Simulation summary

Calculations on monoclinic Ge4Se3Te in Pm, #6 ((001)-plane biaxial strain: -2.4%) with r2SCAN+rVV10 yield a calculated bandgap of 0.22 eV.
Calculations on InGa2Al2Sb5 in R3m with PET-OMat-S (machine-learned potential) yield an E_form of -0.12 eV atom⁻¹.